Computed values

Hf_Zr-O_i in monoclinic ZrO2 (charge -1, spin 1/2, about C1 symmetry, nucleus: O with 1 Hf at 2.05 Å and 2 Zr at 2.07 to 2.12 Å, 4.48 Å from the atom with the most spin) was studied in r2SCAN on HSE06 geometries (remark: this charge is never the stable one), where its ¹⁷O nuclear quadrupole coupling e²Qq/h equals -0.71 MHz and its net unpaired spin inside the atomic Voronoi polyhedron equals 0.022 electrons. the aqueous conversion of [Sn(C2H8NO)2(OH)2]²⁺ (distorted seesaw, singlet, ligand bound by 2 alcohol OH, protonated at amine N ×2 and coordinated alcohol O ×2) to [Sn(C2H7NO)(C2H8NO)(OH)]²⁺ (seesaw, singlet, ligand bound by 2 alcohol OH and 1 amine N, protonated at amine N and coordinated alcohol O ×2) (balanced by liquid water; ligand, in any protonation state: ethanolamine) was studied in PBE0-D3(BJ)/SMD//B3LYP-D4 with no outer waters (remark: not checked against measurements), where its standard-state Gibbs free energy change (25 °C) equals 1.9 kJ mol⁻¹. the gas-phase dissociative electron attachment e⁻ + MgCp(NEt2) → Mg(NEt2) + Cp⁻ was studied in PBE0-D3(BJ)//ωB97X-D3(BJ) (remark: not checked against measurements), where its thermochemical onset at 0 K equals 1.77 eV. the second intermediate in the aqueous cleavage of the Ge-Ge bond of Ge(GeH3)2(OH)-GeH3 (a cluster model of germanium) by HF with H3O⁺ (3 further explicit waters, etchant at 1 mol/L, its parts already together, associative path; at this point: with the bond broken and a new group on the center) was studied in ωB97M-V/SMD//B3LYP-D4, where its q_IAO(central Ge) equals 0.93 e, its net atomic charge of the leaving Ge from IAO population analysis equals -0.30 e and its WBI of the newly formed Ge–F bond equals 0.60. Within LAK on r2SCAN+rVV10 geometries, Ta-doped 2H-MoTe2 (P63/mmc) with 2% of Mo sites substituted (2.6×10²⁰ cm⁻³) (bulk layered crystal, periodic array of neutral dopants, at the undoped r2SCAN+rVV10 lattice, no spin-orbit coupling) (remark: the same calculation in HSE06 missed its lab check; the sampled k-points may miss some valleys) is found to have an optical effective mass for the same hole doping modelled by a uniform neutralising background instead of dopants of 1.14 m_0 and a bare plasma energy of the undoped host with the same number of holes in jellium of 0.561 eV. Within RPBE, diffusion of the pair of substitutional Si and a vacancy on Ni sites along the coincidence interface of NiAl(110) with Si-terminated 3C-SiC(111) (matched at 10:14 surface cells, rotated by 10.9°, SiC strained by 1.4% and -0.6%) (remark: the same calculation in r2SCAN missed its lab check; an idealized interface; the defect's lowest form includes an antisite, and might come apart) is found to have a point-defect segregation energy from bulk NiAl (negative if exothermic) of -1.12 eV. Within rev-vdW-DF2//r2SCAN+rVV10, the etch step *Zn + *SH + HF(g) + NH3(g) → *Zn-F + H2S(g) + NH3(g) (HF turning SH into H2S, with NH3 as the proton's relay) on zinc-blende ZnS(110), with one H2S for each top Zn, a third of them split into SH and H (1.22 nm² cell) (remark: not checked against measurements) is found to have a coadsorption energy of the two molecules before reaction (negative = bound) of -1.26 eV and a ΔE_rxn (separated reactants → separated products) of 0.08 eV. Within r2SCAN meta-GGA, an isolated [100] nanowire with a diameter of 0.93 nm, made of tetragonal molybdenum nitride (Mo2N) [I4_1/amd] (24 atoms per repeat, as Mo16N8) (remark: not checked against measurements) is found to have an energy per atom relative to the bulk crystal at 0 K of 0.753 eV/atom and a surface excess energy based on nominal area at 0 K of 2.34 J m-2. An O atom (bonded to 3 In and 1 Ga; 3.29 Å from the defect) at an O vacancy (charge 0; the missing O was bonded to 2 In and 1 Ga; nearest metals In at 1.5 Å, In at 2.0 Å, Ga at 2.1 Å, Ga at 3.2 Å and Zn at 3.4 Å) in amorphous indium gallium zinc oxide with an atomic ratio of In:Ga:Zn = 2:1:2 was studied in r2SCAN meta-GGA (remark: such values missed their lab check; a learned potential made the glass), where its NQCC C_Q for ¹⁷O equals 3.22 MHz and its asymmetry parameter of the nuclear quadrupole interaction equals 0.50. Ba_Al in cubic ordered Ga0.25Al0.75P [P-43m] (an ordered alloy) was studied in DD-RSH-CAM (remark: a lower state may be missing; this method missed its lab check on levels), where its ZPL energy for electron capture by the 0 charge state equals 1.28 eV, its Franck–Condon shift for electron capture at charge 0 equals 0.22 eV, its avg. phonon energy (e⁻ capture at q = 0) equals 28 meV, its lower bound on the electron–phonon coupling strength (Huang–Rhys S) for electron capture at defect charge 0 equals 7.7, its classical NMP barrier (e⁻ capture, initial charge state 0) equals 1.28 eV and its photoluminescence peak energy for radiative recombination of a conduction-band electron with the defect in charge state 0 equals 1.06 eV. incoming O atom adsorbed on Ir(211) with 9.1 O per nm² already on the surface (1.09 nm² cell) was studied in optB88-vdW//rev-vdW-DF2 (remark: the same calculation in rev-vdW-DF2 missed its lab check on clean surfaces; the layer rearranges into a higher form than its reference, and a lower one may exist; the layer has a lower arrangement that the search missed; the search may have missed a lower arrangement of the layer), where its formation energy relative to H2O(g) and H2(g) equals 1.20 eV and its coverage-induced change in adsorption energy from the clean surface (positive if weaker) equals 1.45 eV. Within r2SCAN+rVV10, a neutral Y atom on Al's site in Al-adatom-stabilized clean AlN(000-1)-(2×2) surface (1.00 nm² cell) is found to have a Bader charge of the Y atom (in an adatom's place) of 1.93 e, a q_Bader(Y), second atomic layer of 2.09 e, a Bader charge of Y in layer 4 of 1.97 e and a QTAIM charge of the Y atom in the sixth atomic layer of 1.97 e. interstitially incorporated V in amorphous Ru37Ta37N26 (relaxed from the largest voids, mean over sites) was studied in RPBE on r2SCAN geometries (remark: the same calculation in r2SCAN missed its lab check; a learned potential made the glass; single hops understate the barrier to diffusion), where its energy barrier of the most facile single hop equals 1.50 eV and its saddle-point energy of the lowest-barrier hop relative to bulk V equals 1.40 eV. Ge_Al-Ge_Al in alpha-Al2O3 [R-3c] (charge -1, spin 1/2, about C1 symmetry) was studied in PBEsol on HSE06 geometries (remark: this charge is never the stable one), where its N↑ − N↓ summed over all Al atoms equals 0.02 electrons, its N↑ − N↓ summed over all Ge atoms equals 0.38 electrons and its N↑ − N↓ summed over all O atoms equals 0.60 electrons. Within harmonic transition-state theory on r2SCAN+rVV10//rev-vdW-DF2, the reaction Cu(acac)* + H* → Cu* + Hacac* on Al/Cu-terminated η2-CuAl(001) (axes b < c < a) (Hacac: acetylacetone (enol), acac: acetylacetonate) (remark: the same calculation in rev-vdW-DF2 missed its lab check on barriers; the saddle is only one stage's, and another may be higher; DFT didn't follow the whole path) is found to have a log10 of the forward rate constant in site⁻¹ s⁻¹ at 200 °C and unit coverages of -3.4, a log10 of the forward rate constant in site⁻¹ s⁻¹ at 300 °C and unit coverages of -0.6, a log10 of the forward rate constant in site⁻¹ s⁻¹ at 400 °C and unit coverages of 1.4 and a 300 °C reverse rate constant per site at unit coverages, log10(k/s⁻¹) of 4.5. Within binary-encounter-Bethe (BEB) theory on G0W0 levels//ωB97X-D3(BJ), gaseous SiMe2(NHtBu) (name: (tert-butylamido)dimethylsilicon) (remark: not checked against measurements) is found to have a total EI cross section (8 eV) of 0.218 Å², a total EI cross section (10 eV) of 0.678 Å², a total EI cross section (12 eV) of 1.43 Å², a total EI cross section (15 eV) of 3.85 Å², a total EI cross section (20 eV) of 9.55 Å² and a total EI cross section (30 eV) of 17.5 Å². polar o-Hf0.5Zr0.5O2 with 6.25% of the cations replaced by Li and 4.69% of the O sites left vacant as compensation (stress-free, one quasi-random Hf15Zr15Li2O61 cell) was studied in r2SCAN+rVV10 (remark: the polar phase is strongly distorted), where its effective coordination number of oxygen equals 3.3 and its mean interatomic distance from O to its bonded neighbors equals 2.125 angstrom. Ge on Y's site next to N on O's site in cubic Y2O3 [Ia-3] (charge +3, spin 1/2, on the Y site with 6 O at a mean 2.28 Å, about C1 symmetry, nucleus: O with 1 Ge at 1.93 Å and 3 Y at 2.35 to 2.40 Å, 2.93 Å from the atom with the most spin) was studied in HSE06 hybrid DFT, where its ¹⁷O A_iso equals -3.92 MHz, its anisotropic ¹⁷O hyperfine coupling constant b (A∥ = a + 2b) equals -2.28 MHz, its ¹⁷O nuclear quadrupole coupling e²Qq/h equals -4.76 MHz, its nuclear quadrupole coupling asymmetry η equals 0.30, its net unpaired spin inside the atomic Voronoi polyhedron equals 0.012 electrons and its s-projected spin magnetization within the atom's PAW sphere equals 0.001 electrons. the gas-phase HfHI3···AlH3 adduct formed prior to ligand exchange to HfH2I2 and AlH2I (singlet) was studied in ωB97X-D3(BJ), where its order of the additional hydrogen-aluminum bond between the two reacting species from Mayer analysis equals 0.57 and its Hirshfeld group charge Q of the atoms originating from the first reactant equals -0.13 e. Within HSE06 hybrid DFT, interstitial H near the interface of Al2O3 on As-terminated GaAs(001) (1.0 Å into the GaAs from interface 2, the lower As-terminated (001) face of GaAs against Al2O3, bonded to 1 As at charge +1, bonded to 1 As at charge -1) (remark: one site in one model; a metastable level; this method missed its lab check) is found to have an energy of the +1/0 transition level relative to the valence-band edge of GaAs of 1.09 eV, a thermodynamic transition level (+1/0), energy below the conduction band edge of GaAs of 0.16 eV, a Fermi level above the amorphous Al2O3 VBM at which charge states +1 and 0 have equal formation energy of 4.74 eV, an Ec − E(+1/0), amorphous Al2O3 of 0.70 eV, an energy of the 0/-1 transition level relative to the valence-band edge of GaAs of 0.61 eV and a thermodynamic transition level (0/-1), energy below the conduction band edge of GaAs of 0.64 eV. Within rev-vdW-DF2//r2SCAN+rVV10, the reaction PH3(g) + CH3* → PH2* + CH4(g) (exchange with a surface group; the molecule's H atom bonds to the surface group's C atom, and the rest of the molecule stays on the surface) at a surface Ga atom on otherwise clean (110)-oriented GaSb surface (a neighbouring Sb bears H, 1.58 nm² cell) (remark: not checked against measurements) is found to have an energy barrier measured from the adsorbed state of 1.20 eV, a TS energy vs. separated reactants of 0.52 eV and an Eb,rev referenced to the adsorbed products of 1.43 eV. Ga_Mg-Sc_Mg in magnesium oxide (MgO) (charge 0, atom: Sc with 6 O at 2.11 to 2.27 Å, part of the defect) was studied in HSE06 ΔSCF on r2SCAN geometries (remark: such values missed their lab check, which had only other elements; less sure, as charge may have moved towards the hole), where its Sc 2p core-level binding energy shift relative to substitutional Sc on the Mg site in charge state +1 equals -2.15 eV. a substrate-free Hf0.5Zr0.5O2 film 8 cation layers thick, cut parallel to the (101) plane of the monoclinic P21/c crystal (Hf and Zr in alternate planes, with 2 H2O taken up on each face per 41 Å² cell) was studied in one-shot HSE06 on r2SCAN+rVV10 orbitals and geometries (remark: this method missed its lab check; sensitive to the arrangement of H; the k-mesh can miss a band edge), where its E_vac − E_VBM(bulk) averaged over both surfaces equals 7.84 eV. An O atom (bonded to 1 In and 2 Ga; 3.24 Å from the defect) at an O vacancy holding one H (charge -1; as H on metal; the missing O was bonded to 2 In and 1 Zn; nearest metals In at 1.8 Å, In at 1.9 Å, Zn at 2.2 Å, Ga at 3.3 Å and Zn at 3.5 Å) in a-InGaZnO4 cooled at a rate of 3 × 10¹² K/s was studied in r2SCAN meta-GGA (remark: not checked against measurements; a learned potential made the glass; it may ionize in a larger cell; metals trap two of the electrons, and in HSE06 such forms are almost never as stable as charge +1; without the cell's charged background, about 0.2 eV higher per unit of positive charge; with the core hole its sign may differ), where its initial-state chemical shift of the O 1s binding energy from its mean in the defect-free film equals -0.25 eV and its initial-state chemical shift of the O 1s XPS binding energy from the same atom's defect-free value equals 0.02 eV.